Compound  System  Method  Remark  Thermochemical threshold energy at 0 K [eV]
gas-phase dissociative ionization e⁻ + BBr3(NHMe2) → BBr3⁺ + HNMe2 + 2 e⁻  -  B2GP-PLYP-D3(BJ)//ωB97X-D3(BJ)  not checked against measurements  11.80
gas-phase EI fragmentation pathway Fe(CO)4(N2) + e⁻ → [Fe(CO)4]⁺ + N2 + 2e⁻  -  B2GP-PLYP-D3(BJ)//ωB97X-D3(BJ)  this method's mean absolute error is over its lab check's limit; the double hybrid and the other functionals disagree; a ground state's spin is unsure  9.50
gas-phase ion-pair formation e⁻ + SePhCl → SeCl⁻ + Ph⁺ + e⁻  -  ωB97M-V//ωB97X-D3(BJ)  not checked against measurements  8.78
gas-phase dissociative ionization e⁻ + Mn(OH)(hfac) → Mn(hfac) + OH⁺ + 2 e⁻  hfac: hexafluoroacetylacetonato  r2SCAN-D4//ωB97X-D3(BJ)  not checked against measurements  17.20